First-principles data

- the gas-phase dissociative electron attachment e⁻ + Te(NMe2)(OH) → Te(OH)⁻ + NMe2: PBE0-D3(BJ)//ωB97X-D3(BJ) (remark: not checked against measurements) thermochemical threshold energy at 0 K 0.15 eV
- amorphous In-Ga-Zn oxide (In:Ga:Zn = 1:2:1), O atom (bonded to 1 In, 1 Ga and 1 Zn at 1.81 to 2.12 Å), defect-free, quenched sample 1: HSE06 on r2SCAN geometries (remark: such values missed their lab check; a learned potential made the glass) quadrupole coupling C_Q of ¹⁷O 5.27 MHz
- SiSiSi(a) → Si2(a) + Si(a) on the Rh(111) facet: optB88-vdW//rev-vdW-DF2 (remark: the same calculation in rev-vdW-DF2 missed its lab check; an adsorbate's atoms are at most weakly bonded to each other) activation barrier from the adsorbed reactant 0.09 eV
- yttrium-doped tetragonal Hf0.5Zr0.5O2 (space group P42/nmc) with Y on 12.5% of its cation sites and compensating vacancies on 3.12% of its O sites, polar-phase (111) in-plane lattice, ε∥ = 0%, this phase in its lowest-energy epitaxial orientation, single quasirandom Hf14Zr14Y4O62 supercell: DFT (PBEsol) (remark: not checked against measurements; the tetragonal cell is distorted, and is tetragonal only on average) shortest edge of the pseudocubic cell 5.114 Å, middle edge of the pseudocubic cell 5.122 Å, longest edge of the pseudocubic cell 5.146 Å